{"formula": "La₈Sb₅Te", "sg": "I4̄", "case": "neutral missing Sb atom (site 1 of 2), 28 atoms/cell", "xc": "r²SCAN", "average nearest-neighbor outward relaxation at the defect site [Å]": 0.023, "maximum host-atom displacement [Å]": 0.076}
{"formula": "YZnRhGe₂ (yttrium zinc rhodium germanide)", "sg": "I4̄m2", "case": "(100) slab, d_slab = 4.0 Å", "xc": "AM05", "electron work function [eV]": 3.63}
{"formula": "KBa₂BiO₅ (potassium barium bismuth oxide)", "sg": "Immm", "case": "S dopant on an O site (next to 1 Bi), 1/20 substitution", "xc": "MS0", "calculated width of the largest electronic gap close to E_F [eV]": 1.975, "calculated E_gap (HOMO-LUMO) [eV]": 1.975}
{"formula": "intermetallic Co₂NiCuAl₄", "sg": "P4/mmm", "xc": "PBEsol+DMFT", "max. long-lived d moment (PM state) [Bohr magnetons]": 0.283, "largest instantaneous d-electron local moment [Bohr magnetons]": 1.335}